Q: What does r2SCAN give for amorphous CaZrO3 on GaN (remark: a learned potential made the glass)?
A: The dielectric film density is 4.05 g cm⁻³ and the relative permittivity of the insulating film at optical frequencies is 3.63.

Task: estimate the r2SCAN result for an a-Nd0.6Si0.4O1.7/4H-SiC gate stack (remark: a learned potential made the glass).
Answer: dielectric film density 5.25 g cm⁻³ and relative permittivity of the insulating film at optical frequencies 3.36

Q: What does r2SCAN give for an a-P0.8La0.2O2.3/4H-SiC gate stack (remark: a learned potential made the glass)?
A: The dielectric film density is 2.72 g cm⁻³ and the relative permittivity of the insulating film at optical frequencies is 2.27.

Task: estimate the r2SCAN result for an a-Al0.8Si0.2O1.6/4H-SiC gate stack (remark: a learned potential made the glass).
Answer: dielectric film density 2.62 g cm⁻³ and relative permittivity of the insulating film at optical frequencies 2.45

Q: What does r2SCAN give for an a-Sr0.7Zr0.3O1.3/4H-SiC gate stack (remark: a learned potential made the glass)?
A: The dielectric film density is 4.43 g cm⁻³ and the relative permittivity of the insulating film at optical frequencies is 3.36.

Q: What does r2SCAN give for amorphous Ta0.8Zr0.2O2.4 on 4H-SiC (remark: a learned potential made the glass)?
A: The dielectric film density is 6.54 g cm⁻³ and the relative permittivity of the insulating film at optical frequencies is 4.00.

Q: What does r2SCAN give for an a-AlBN2/GaN gate stack (remark: a learned potential made the glass)?
A: The dielectric film density is 2.50 g cm⁻³ and the relative permittivity of the insulating film at optical frequencies is 3.81.

Q: What does r2SCAN give for amorphous Sc0.6Hf0.4O1.7 on GaN (remark: a learned potential made the glass)?
A: The dielectric film density is 5.95 g cm⁻³ and the relative permittivity of the insulating film at optical frequencies is 4.08.

Task: estimate the r2SCAN result for amorphous Ti0.8Mg0.2O1.8 on 4H-SiC (remark: a learned potential made the glass).
Answer: dielectric film density 3.31 g cm⁻³ and relative permittivity of the insulating film at optical frequencies 4.33

Task: estimate the r2SCAN result for an a-Y0.7In0.3O1.5/4H-SiC gate stack (remark: a learned potential made the glass).
Answer: dielectric film density 5.41 g cm⁻³ and relative permittivity of the insulating film at optical frequencies 3.84

Q: What does r2SCAN give for an a-Ca0.6Si0.4O1.4/GaN gate stack (remark: a learned potential made the glass)?
A: The dielectric film density is 2.73 g cm⁻³ and the relative permittivity of the insulating film at optical frequencies is 2.67.

Task: estimate the r2SCAN result for an a-Al0.5Sc0.5O0.91N0.39/4H-SiC gate stack (remark: a learned potential made the glass).
Answer: dielectric film density 3.29 g cm⁻³ and relative permittivity of the insulating film at optical frequencies 4.01

Task: estimate the r2SCAN result for an a-Hf0.9Lu0.1O1.95/GaN gate stack (remark: a learned potential made the glass).
Answer: dielectric film density 9.03 g cm⁻³ and relative permittivity of the insulating film at optical frequencies 4.06

Q: What does r2SCAN give for an a-Ti0.8Zr0.2O2/GaN gate stack (remark: a learned potential made the glass)?
A: The dielectric film density is 3.72 g cm⁻³ and the relative permittivity of the insulating film at optical frequencies is 4.66.

Q: What does r2SCAN give for an a-SiO0.8N0.8/GaN gate stack (remark: a learned potential made the glass)?
A: The dielectric film density is 2.49 g cm⁻³ and the relative permittivity of the insulating film at optical frequencies is 2.88.

Task: estimate the r2SCAN result for an a-AlBO3/GaN gate stack (remark: a learned potential made the glass).
Answer: dielectric film density 2.27 g cm⁻³ and relative permittivity of the insulating film at optical frequencies 2.31

Q: What does r2SCAN give for amorphous Y0.6La0.4O1.5 on GaN (remark: a learned potential made the glass)?
A: The dielectric film density is 5.32 g cm⁻³ and the relative permittivity of the insulating film at optical frequencies is 3.90.

Task: estimate the r2SCAN result for an a-Al0.5P0.5O1.45N0.36/GaN gate stack (remark: a learned potential made the glass).
Answer: dielectric film density 2.32 g cm⁻³ and relative permittivity of the insulating film at optical frequencies 2.40

Task: estimate the r2SCAN result for an a-Ta0.7Sc0.3O1.6N0.4/4H-SiC gate stack (remark: a learned potential made the glass).
Answer: dielectric film density 6.73 g cm⁻³ and relative permittivity of the insulating film at optical frequencies 4.57

Q: What does r2SCAN give for amorphous Ca2Sc2O5 on GaN (remark: a learned potential made the glass)?
A: The dielectric film density is 3.12 g cm⁻³ and the relative permittivity of the insulating film at optical frequencies is 3.50.

Q: What does r2SCAN give for an a-AlDyO3/GaN gate stack (remark: a learned potential made the glass)?
A: The dielectric film density is 5.96 g cm⁻³ and the relative permittivity of the insulating film at optical frequencies is 3.27.

Task: estimate the r2SCAN result for an a-Al0.5Sc0.5O1.09N0.27/4H-SiC gate stack (remark: a learned potential made the glass).
Answer: dielectric film density 3.26 g cm⁻³ and relative permittivity of the insulating film at optical frequencies 3.79